Calculations on NaLaTa₂O₆ (space group P4/mmm, tetragonal) (+2% biaxial (110) strain at constant perpendicular cell length) with PET-OMAD-S (machine-learned potential) yield an energy relative to the unstrained cell of 11.35 meV/atom and a mean in-plane stress, positive in tension of 6.511 GPa.
Calculations on dolomite-type SrB₂SnO₆ (space group R-3, rhombohedral) (+1% equibiaxial strain in (0001)) with PET-MAD-S 1.6 (machine-learned potential) yield an energy relative to the unstrained cell of 1.663 meV/atom and a mean in-plane stress, positive in tension of 2.268 GPa.